| Compound | Space group | Functional | ΔHf [eV per atom] | expt. |
|---|---|---|---|---|
| Cu2O(SO4) | C2/c | r²SCAN+U | -1.16 | Cu2O(SO4) (C2/m): formation enthalpy -223.8 kcal/mol (single crystal, 298 K) |